Q: What does DFT (r2SCAN) give for an O atom (bonded to 3 In at 2.00 to 2.15 Å) in low-density a-InGaZnO4 model with ρ = 5.24 g·cm⁻³ (no defects, quench #1) (remark: such values missed their lab check; a learned potential made the glass)?
A: The C_Q (e²qQ/h) of ¹⁷O is -4.83 MHz and the EFG asymmetry parameter η is 0.69.

Q: What does DFT (r2SCAN) give for an O atom (bonded to 1 In and 3 Zn at 1.98 to 2.15 Å) in amorphous In-Zn oxide (In:Zn = 1:1) (defect-free, quenched sample 2) (remark: such values missed their lab check; a learned potential made the glass)?
A: The C_Q (e²qQ/h) of ¹⁷O is 1.95 MHz and the EFG asymmetry parameter η is 0.70.

Task: estimate the LAK on r²SCAN geometries result for an O atom (bonded to 2 In and 2 Zn; 2.68 Å from the defect) at an O vacancy holding two H (charge +2; as one H on metal and a hydroxyl; the missing O was bonded to 1 In and 3 Zn; nearest metals In at 2.0 Å, Zn at 2.1 Å, Zn at 2.3 Å, Zn at 2.8 Å and Zn at 3.1 Å) in In-Ga-Zn oxide (amorphous, 3:1:1 metal atomic ratio) (remark: such values missed their lab check; a learned potential made the glass).
Answer: C_Q (e²qQ/h) of ¹⁷O 4.83 MHz

Task: estimate the r²SCAN with semicore states result for an O atom (bonded to 3 Zn at 1.90 to 1.94 Å) in amorphous In-Ga-Zn oxide (In:Ga:Zn = 1:1:2) (defect-free, quenched sample 2) (remark: such values missed their lab check; a learned potential made the glass).
Answer: C_Q (e²qQ/h) of ¹⁷O 3.84 MHz

Task: estimate the r²SCAN with semicore states result for an O atom (bonded to 4 In at 2.11 to 2.24 Å) in In-Ga-Zn oxide (amorphous, 5:1:3 metal atomic ratio) (no defects, quench #1) (remark: such values missed their lab check; a learned potential made the glass; the sign means little, as η is near 1).
Answer: C_Q (e²qQ/h) of ¹⁷O -1.73 MHz

Q: What does HSE06 on r²SCAN geometries give for an O atom (bonded to 2 In, 1 Ga and 1 Zn; 3.98 Å from the defect) at an O vacancy (charge 0; the missing O was bonded to 1 In and 3 Zn; nearest metals Zn at 1.5 Å, Zn at 1.7 Å, In at 1.9 Å, Zn at 2.5 Å and Zn at 3.6 Å) in amorphous In-Ga-Zn oxide (In:Ga:Zn = 1:1:4) (remark: such values missed their lab check; a learned potential made the glass)?
A: The C_Q (e²qQ/h) of ¹⁷O is -3.11 MHz.

Task: estimate the LAK on r²SCAN geometries result for an O atom (bonded to 1 In and 3 Zn at 1.97 to 2.15 Å) in In-Ga-Zn oxide (amorphous, 3:1:2 metal atomic ratio) (no defects, quench #4) (remark: such values missed their lab check; a learned potential made the glass).
Answer: C_Q (e²qQ/h) of ¹⁷O 2.15 MHz

Q: What does LAK on r²SCAN geometries give for an O atom (bonded to 2 Ga and 1 Zn; 3.66 Å from the defect) at an O vacancy (charge +2; the missing O was bonded to 1 Ga and 2 Zn; nearest metals Zn at 2.4 Å, Zn at 2.6 Å, Ga at 2.8 Å, Ga at 3.4 Å and Ga at 3.4 Å) in In-Ga-Zn oxide (amorphous, 1:3:2 metal atomic ratio) (remark: such values missed their lab check; a learned potential made the glass)?
A: The C_Q (e²qQ/h) of ¹⁷O is 5.47 MHz.